tetragonal WBO4 (space group I41/amd); r²SCANh; calculated band gap: 1.7 eV